SnSe monolayer supported on Ta(110) by r2SCAN+rVV10 (remark: the sheet didn't stay whole) => unrelaxed interfacial cleavage energy 4.19 J/m^2, interlayer distance 2.36 Å, WF of the contact 4.91 eV, change in E_vac after adding the 2D layer -0.413 eV
Pm-3n V3Sn(100) on Fm-3m TaC(100) by r2SCAN+rVV10 => interface separation energy 3.00 J/m^2, smallest cross-interface atomic separation 1.95 Å, contact potential 0.165 eV
Ia-3 Sc2O3(110) on Pmc21 ScAlN2(110) [wurtzite (10-10)] by r2SCAN+rVV10 => interface separation energy 2.38 J/m^2, smallest cross-interface atomic separation 1.87 Å, interfacial dipole energy -0.174 eV
HfS2 monolayer supported on Ag(111) by r2SCAN+rVV10 with HSE06 band edges (remark: this method failed a lab check: a barrier's change between two contacts, against spectra) => Schottky barrier to the conduction band 0.242 eV, Schottky barrier to the valence band 1.81 eV
Pt(110) on a LaRhO3(100) substrate by r2SCAN+rVV10 => smallest cross-interface atomic separation 1.96 Å, interfacial dipole energy 0.858 eV
P-62m CaAgP(0001) on Pnma SrZnO2(001), fit 3 by r2SCAN+rVV10 with HSE06 band edges => VBM of CaAgP relative to SrZnO2 4.10 eV, CBM of CaAgP relative to SrZnO2 0.390 eV
Cu2TeCl (space group #99) by r2SCAN+rVV10 => D_calc 5.61 g/cm³, energy above the lowest-energy combination of other phases 44 meV/atom, cohesive energy E_c 3.34 eV/atom, Fermi-level density of states 0.26 per eV per atom
AlP(100) on a TmN(100) substrate by r2SCAN+rVV10 => interface separation energy 1.63 J/m^2, smallest cross-interface atomic separation 1.89 Å, interfacial dipole energy 1.86 eV
PbF2(110)/cubic CdS(110) heterostructure by r2SCAN+rVV10 with HSE06 band edges => VBM of PbF2 relative to CdS -1.57 eV, CBM of PbF2 relative to CdS 1.75 eV
Co(0001)–La2SiO5(−101) interface by r2SCAN+rVV10 (remark: this method failed a lab check: a work of adhesion's change between two substrates) => work of interfacial separation per unit area 1.05 J/m^2, adhesion energy W_ad (capped at twice the metal's surface energy) 1.05 J/m^2, Young–Dupré contact angle 126 degrees
Sr3SnO(110) on a TiN(100) substrate, fit 2 by r2SCAN+rVV10 => interface separation energy 0.614 J/m^2, smallest cross-interface atomic separation 2.62 Å, contact potential -0.923 eV
Fm-3m YSb(100) on Fm-3m Al(100) by r2SCAN+rVV10 => interface separation energy 1.14 J/m^2, smallest cross-interface atomic separation 2.95 Å, contact potential -0.274 eV
SrCaSn(001)/WSe2(0001) heterostructure by r2SCAN+rVV10 with HSE06 band edges => VBM of SrCaSn relative to WSe2 1.04 eV, CBM of SrCaSn relative to WSe2 0.239 eV
YMg(100) on a CdGeAs2(100) substrate by r2SCAN+rVV10 (remark: this method failed a lab check: work of separation) => interface separation energy 3.11 J/m^2
Rb3AuO(110) on a HgCdTe2(100) [zincblende (110)] substrate by r2SCAN+rVV10 => interface separation energy 0.489 J/m^2, smallest cross-interface atomic separation 1.99 Å, interfacial dipole energy -2.74 eV
ScIr3B (space group #221) by DFT-r2SCAN => total magnetic moment per atom 0.00 Bohr magnetons per atom
cubic BN(110)/Bi2S3(100) heterostructure by r2SCAN+rVV10 with HSE06 band edges => VBM of BN relative to Bi2S3 -1.14 eV, CBM of BN relative to Bi2S3 3.02 eV
TiS3 monolayer supported on Pt3Sn(111) by r2SCAN+rVV10 (remark: the sheet didn't stay whole) => unrelaxed interfacial cleavage energy 1.51 J/m^2, interlayer distance 2.47 Å, WF of the contact 5.20 eV, change in E_vac after adding the 2D layer -0.285 eV
a-ZrO2 covered by Au3Ba by r2SCAN with HSE06 band edges (remark: a learned potential made the glass; doubtful) => Schottky barrier to the valence band 4.29 eV
Bi2Te3(0001) on a ScAl3N4(010) [wurtzite (11-20)] substrate by r2SCAN+rVV10 => interface separation energy 0.448 J/m^2, smallest cross-interface atomic separation 2.94 Å, interfacial dipole energy 0.0298 eV
Tl(0001)–Hf-terminated SrHfO3(010) interface by r2SCAN+rVV10 (remark: this method failed a lab check: a work of adhesion's change between two substrates) => work of interfacial separation per unit area 0.640 J/m^2, adhesion energy W_ad (capped at twice the metal's surface energy) 0.638 J/m^2, Young–Dupré contact angle 68.9 degrees
P-3m1 MgCl2(0001) on P63/mmc InSe(0001), fit 2 by r2SCAN+rVV10 with HSE06 band edges => VBM of MgCl2 relative to InSe -3.28 eV, CBM of MgCl2 relative to InSe 2.60 eV
InAs/AlSb heterojunction grown on InAs0.6875P0.3125(001) by HSE06+SOC => CBM of AlSb relative to InAs 1.26 eV, VBM of InAs relative to AlSb -0.257 eV, computed bandgap of InAs 0.310 eV, computed bandgap of AlSb 1.32 eV; vs measured: the interface of AlSb with InAs: conduction band offset 1.35 eV (in size), valence band offset 0.13 eV (in size)
KNdS2(10-14) on a BeO(10-10) substrate by r2SCAN+rVV10 => interface separation energy 1.13 J/m^2, smallest cross-interface atomic separation 2.32 Å, interfacial dipole energy -0.794 eV